We ran r2SCAN meta-GGA on MnPtTe2 (Pmma) (remark: doubtful: it relaxed to a cell whose proportions differ from the given one's by over 8%) and found that its magnetic moment is 1.1 μB/atom.